Computed values

monoclinic Rb4PdPtSe4 in C2/m, #12 by HSE06 (remark: doubtful: it includes the strain energy of another functional's geometry) → energy relative to the composition-weighted average of Rb2PdSe2 and Rb2PtSe2 in their Immm forms 1.818 meV per atom